| Crystal | Symmetry | Case | Method | Remark | Result |
|---|---|---|---|---|---|
| ZnCd3Se4 | P-43m | - | PBE+D3 | - | hole effective mass (harmonic mean over directions) 0.172 m_0 |
| O3SiZn | C2/m | -2.25% axial strain in the [010] direction | GLLB-SC | doubtful | hole effective mass (harmonic mean over directions) 1.378 m_0 |
| HgO4S | F-43m | - | DFT (PBE) | doubtful | hole effective mass (harmonic mean over directions) 7.046 m_0 |
| Cd3HgS3Se | P3m1 | - | DFT (PBE) | doubtful: the gap is so narrow that the bands may be inverted | hole effective mass (harmonic mean over directions) 0.146 m_0 |
| double perovskite Cl6Cs2NaSc | Fm-3m | - | DFT (PBEsol) | doubtful | hole effective mass (harmonic mean over directions) 1.659 m_0 |
| cubic BaO3Ti | - | (001) plane strained biaxially by +2.4% | DFT (r2SCAN) | doubtful | hole effective mass (harmonic mean over directions) 1.226 m_0 |
| Ca2ZrSnO6 | P4/mmm | - | AM05 | doubtful | hole effective mass (harmonic mean over directions) 1.186 m_0 |
| Al4AsGa4P7 | P3m1 | +0.5% axial strain in the [0001] direction | GLLB-SC | - | hole effective mass (harmonic mean over directions) 0.310 m_0 |
| PbSiS2F2 | Pmn21 | - | DFT (LDA) | - | hole effective mass (harmonic mean over directions) 1.353 m_0 |
| Cd2MgS3 | P3m1 | - | GLLB-SC | - | hole effective mass (harmonic mean over directions) 0.525 m_0 |
| Ga2InO6Y | P-3m1 | (0001) plane strained biaxially by -1.5% | DFT (LDA) | - | hole effective mass (harmonic mean over directions) 1.891 m_0 |
| AlO3Sc | C2/c | - | DFT (PBE) | - | hole effective mass (harmonic mean over directions) 0.937 m_0 |
| Al2GaN4Sc | P4mm | - | DFT (PBEsol) | - | hole effective mass (harmonic mean over directions) 0.307 m_0 |
| Al2PAs | P-4m2 | on the lattice of Ga2PAs | DFT (PBEsol) | - | hole effective mass (harmonic mean over directions) 0.294 m_0 |
| ordered W0.5Mo0.5Te2 | - | ultrathin sheet, biaxial in-plane strain ε = +1.6% | DFT (PBE) | - | hole effective mass (harmonic mean over directions) 0.493 m_0; strain energy Es 5.847 meV atom⁻¹; average in-plane stress (tensile positive) 1.556 N/m |
| Hf2O6PbSr | P4/mmm | - | DFT (PBE) | doubtful | hole effective mass (harmonic mean over directions) 1.511 m_0 |